Compound; Case; Method; Remark; Result
gas-phase reaction CH3CH2SH + cyclo[CH2SiH2CH2SiH2] → CH3CH2SSiH2CH2SiH2CH3; "second reactant: a molecular model of a carbosilane ring of two Si; surface modeled: a low-k organosilicate"; ωB97M-V//ωB97X-D3(BJ); not checked against measurements; activation enthalpy at 298 K (from separated reactants, singlet path) 168.2 kJ/mol
gas-phase reaction MoOCl4 + SiH3OH → Mo(OSiH3)(OH)Cl4; "second reactant: a molecular model of a lone silanol, in its smallest model; surface modeled: silica"; CCSD(T)//ωB97X-D3(BJ) (ωB97X-V for some structures); "not checked against measurements; its basis overbinds saddles with such heavy atoms, so the barrier is probably too low"; activation enthalpy at 298 K (from separated reactants, singlet path) 104.5 kJ/mol
gas-phase reaction ZnHBr → Zn + HBr; -; PBE0-D3(BJ); not checked against measurements; "activation enthalpy at 298 K (one step) 260.2 kJ/mol; activation entropy at 298 K and 1 bar (one step) 20 J/(mol K)"
gas-phase reaction Al(CH3CH(CH2)CH3)2Br → Al(CH3CH(CH2)CH3)(CH3)Br + CH3CHCH2; -; r2SCAN+rVV10//PBE0-D3(BJ); the same calculation in ωB97M-V missed its lab check on main-group barriers; activation enthalpy at 298 K (one step) 125.5 kJ/mol
gas-phase reaction Ru(cyclo[CHCHCHCHN])(EtCp) + SiH(NH2)3 → RuH(EtCp) + Si(NH2)3(cyclo[NCHCHCHCH]); "second reactant: a molecular model of a hydride on nitride; surface modeled: silicon nitride"; ωB97M-V//ωB97X-D3(BJ); "not checked against measurements; the saddle lies below the separated products; another of the model's groups binds in the highest saddle, which may lie too low"; activation enthalpy at 298 K (from separated reactants, singlet path) 53.6 kJ/mol
the gas-phase abstraction PtCl2(CO)2 + SiCl3 → PtCl(CO)2 + SiCl4; -; r2SCAN-D4//ωB97X-D3(BJ); "the same calculation in ωB97M-V missed its lab check on activation energies; strong spin-orbit coupling is left out"; activation enthalpy at 298 K (from separated reactants, doublet path) -29.8 kJ/mol
gas-phase reaction B(OEt)3 → B(OH)(OEt)2 + C2H4; -; PBE0-D3(BJ); not checked against measurements; "activation enthalpy at 298 K (one step) 268.1 kJ/mol; activation entropy at 298 K and 1 bar (one step) 14 J/(mol K)"
gas-phase reaction IrCl3 + NH3 → IrCl2(NH2) + HCl; -; CCSD(T)//PBE0-D3(BJ); "not checked against measurements; the program warned about an electronic state; a large T1 diagnostic; the products need a change of spin; the barrier from the reactants' complex may be much higher"; activation enthalpy at 298 K (one step, from separated reactants) -9.8 kJ/mol
gas-phase reaction PH2(NEt2) → PH3 + EtN=CHMe; -; PBE0-D3(BJ); not checked against measurements; "activation enthalpy at 298 K (one step) 303.5 kJ/mol; activation entropy at 298 K and 1 bar (one step) 6 J/(mol K)"
gas-phase reaction HfCl3(OMe) → HfHCl3 + HCHO; -; ωB97M(2)//PBE0-D3(BJ); "not checked against measurements; the saddle lies below the separated products"; activation enthalpy at 298 K (one step) 251.5 kJ/mol
the gas-phase reaction MoH2Cp2 + SiH3OH → MoH(OSiH3)Cp2 + H2; "second reactant: a molecular model of a lone silanol, in its smallest model; surface modeled: silica"; PBE0-D3(BJ)//ωB97X-D3(BJ); not checked against measurements; activation enthalpy at 298 K (from separated reactants, singlet path) 179.5 kJ/mol
gas-phase reaction Sc(OEt)3 → Sc(OH)(OEt)2 + C2H4; -; PBE0-D3(BJ); not checked against measurements; "activation enthalpy at 298 K (one step) 273.5 kJ/mol; activation entropy at 298 K and 1 bar (one step) 0 J/(mol K)"